First-principles data

| compound | symmetry | system | theory | remark | result | experiment |
|---|---|---|---|---|---|---|
| MnAsTe2 | R-3m | 1 + 1 superlattice | PBEsol+DMFT | - | largest long-lived d-shell local moment in the paramagnetic state 3.813 μ_B; largest instantaneous d-electron local moment 3.896 μ_B | - |
| Ni3GaTe2 | - | freestanding sheet, two monolayers stacked with a 180° twist, tellurium above nickel | PBEsol+DMFT | - | largest long-lived d-shell local moment in the paramagnetic state 0.084 μ_B; largest instantaneous d-electron local moment 0.999 μ_B; quasiparticle mass enhancement 1/Z 1.316 | - |
| Y3Ru2Cd | P4/mmm | - | PET-OMAD-S (machine-learned potential) | - | V/N 21 A^3/atom | - |
| Y2MnRh2 | Immm, No. 71 | - | GGA-PBEsol | - | magnetic moment 0.7 μB/atom | - |
| In2BPBi2 | I-4m2, No. 119 | - | HSE03 | - | calculated band gap 0.0 eV | - |
| Si4N4SO | Cm, No. 8 | - | HSE | - | Si–neighbour distance averaged over the 3 closest atoms 1.713 Å | - |
| zinc gallium sulfide (ZnGa2S4) | P-42m, No. 111 | - | r²SCAN | - | calculated band gap 2.6 eV | - |
| Pt2Pd2SiGe | P4mm, No. 99 | (1+1) SL | vdW-DF3-opt2 | - | DOS within ~0.4 eV of EF 0.208 states/eV per atom | - |
| BaSrNi2S6 | P-6m2, No. 187 | (1+1) SL | DFT-LDA | doubtful: the average over energy may be far from the value at the Fermi level itself, and can even change the other way | DOS within ~0.4 eV of EF 0.537 states/eV per atom | - |
| Ba2CPNBr2 | Cm, No. 8 | - | HSE | - | calculated band gap 3.7 eV | - |
| Rb2MnBr2Cl2 | I4/mmm, No. 139 | (1+1) SL | MGGAC | not the ground state | highest spin moment of any atom 4.587 μ_B | - |
| CaFe2Ni3 | P6/mmm, No. 191 | - | OFR2 | - | DOS within ~0.4 eV of EF 0.622 states/eV per atom; electron spin polarization in an energy window around EF -53.79 %; highest spin moment of any atom 2.816 μ_B | - |
| fluorite-type CuAl2 | Fm-3m | - | PET-OMAD-S (machine-learned potential) | - | heat of formation -0.2 eV/atom | CuAl2 (I4/mcm): formation enthalpy = -9.75 kcal/mol (298 K) |
| YLuGe2 | Pmma | 1 + 1 superlattice | HSEsol+SOC | - | V/N 21 A^3/atom | - |
| AlGaTe2 | P4/mmm | 1 + 1 superlattice | DFT-LDA | - | DOS within ~0.4 eV of EF 0.402 states/eV per atom | - |
| MgLa2CoCd | P4/mmm | - | PET-OMat-S (machine-learned potential) | - | V/N 28 A^3/atom | - |
| V3Cr3Au2 | R-3, No. 148 | (2+2) SL | SevenNet-0 (machine-learned potential) | - | B0 178 GPa | - |
| KAgBr2 | Pmmm | 3 + 3 superlattice | DFT-LDA | - | heat of formation -1.3 eV/atom | - |
| Ti3V3MoFe | R3, No. 146 | (1+1) SL | MACE-MPA-0 (machine-learned potential) | - | shear modulus (VRH average) 22.36 GPa; Young's modulus (Voigt–Reuss–Hill average) 63.04 GPa; highest Γ-point phonon frequency of the simulation cell 239.0 1/cm; polycrystalline Poisson's ratio ν (Hill average) 0.409; vL (polycrystal) 4.739 km s⁻¹; transverse elastic wave velocity in the polycrystal 1.855 km s⁻¹ | - |
| ScFeSiSe | C2/m | 2 + 2 superlattice | BEEF-vdW | - | magnetic moment 0.5 μB/atom | - |
| FrKAgAuTe2 | P-3m1, No. 164 | (2+2) SL | PET-MAD-S 1.6 (machine-learned potential) | - | heat of formation -0.7 eV/atom | - |
| InSb2Se | - | sheet | rVV10 | doubtful | work function φ 5.5 eV | - |
| Mn2Co2SiGe | P-3m1, No. 164 | (2+2) SL | PBEsol+DMFT | - | largest long-lived d-shell local moment in the paramagnetic state 2.607 μ_B; largest instantaneous d-electron local moment 2.993 μ_B | - |
| Sr3Pb3N2Bi2 | P-6m2, No. 187 | (1+1) SL | GGA-PBEsol | - | V/N 27 A^3/atom | - |
| CdTiAlGa | Pmmm, No. 47 | (3+3) SL | MACE-MPA-0 (machine-learned potential) | - | shear modulus (VRH average) 56.13 GPa; Young's modulus (Voigt–Reuss–Hill average) 141.7 GPa; polycrystalline Poisson's ratio ν (Hill average) 0.262; vL (polycrystal) 5.247 km s⁻¹; transverse elastic wave velocity in the polycrystal 2.978 km s⁻¹; Debye temperature from elastic wave velocities 384.4 K | - |
| Sb2SSe2 | - | freestanding sheet, 2L, θ = 180°, Se atop Se | HSE03 | - | ionization potential 5.5 eV | - |
| Hf4ZnSn | P4/mmm, No. 123 | (1+1) SL | MACE-MPA-0 (machine-learned potential) | - | shear modulus (VRH average) 27.87 GPa; Young's modulus (Voigt–Reuss–Hill average) 75.82 GPa; polycrystalline Poisson's ratio ν (Hill average) 0.360; vL (polycrystal) 3.275 km s⁻¹; transverse elastic wave velocity in the polycrystal 1.532 km s⁻¹; Debye temperature from elastic wave velocities 186.3 K | - |
| Ba6S5 | C2/m, No. 12 | - | r²SCAN | - | V/N 36 A^3/atom | - |
| LiYbAg2P2 | P-3m1, No. 164 | - | r²SCAN | - | a-axis lattice constant 4.226 Å; c 6.764 Å; mass density 7.263 g cm⁻³; avg. NN distance rNN 2.619 Å; P–neighbour distance averaged over the 10 closest atoms 2.830 Å | - |
| RbHSO3 | P-1 | - | HSE | - | V/N 16 A^3/atom | - |
| Ti5Cr | P-62m, No. 189 | - | SevenNet-0 (machine-learned potential) | doubtful: it relaxed to a cell whose proportions differ from the given one's by over 8% | B0 125 GPa | - |
| BaSrZr2As4 | P-3m1, No. 164 | (2+2) SL | SevenNet-0 (machine-learned potential) | - | heat of formation -1.1 eV/atom | - |